Calculated properties

B7 Be1 (Ima2) by r2SCAN+rVV10 -> ρ 2.35 g/cm3, energy above the lowest-energy combination of other phases 15 meV atom⁻¹, energy of cohesion 6.07 eV atom⁻¹
Ge4 Pt4 U3 (Immm) by r²SCAN -> ρ 14.10 g/cm3, energy above the lowest-energy combination of other phases 65 meV atom⁻¹, energy of cohesion 5.72 eV atom⁻¹, total density of states (TDOS) at EF 0.74 per eV per atom
F6 Fe1 Na2 (P42/mnm) by r2SCAN+U -> ρ 3.01 g/cm3, energy above the lowest-energy combination of other phases 8 meV atom⁻¹
Na1 Sb1 Sr1 (Pnma) by r2SCAN+rVV10 -> ρ 4.08 g/cm3, energy above the lowest-energy combination of other phases 7 meV atom⁻¹, energy of cohesion 2.98 eV atom⁻¹